Calculated properties

Task: estimate the r2SCAN+U result for Fr2PuO2Br4 [P21/c].
Answer: net spin moment 0.22 μ_B/atom

Q: What does r2SCAN give for the Mössbauer signal from 119Sn nuclei in SnPd5Sc2 [Pbam]?
A: The Sn IS vs. CaSnO3 or SnO2 is 1.49 mm/s, the Sn quadrupole splitting is -0.70 mm/s, the main component V_zz of the EFG tensor at Sn is 7.89 ×10²¹ V/m² and the EFG asymmetry (Sn) is 0.70.

Q: What does r2SCAN give for Zr2Hf [P-62m]?
A: The Hf 5d PDOS at E_F (states/eV/Hf atom) is 0.55 and the Zr 4d PDOS at E_F (states/eV/Zr atom) is 0.69.

Task: estimate the r2SCAN result for ZrAu4Zn3 [R-3m].
Answer: reflectance dip wavelength 540 nm and reflectance at the dip 52 %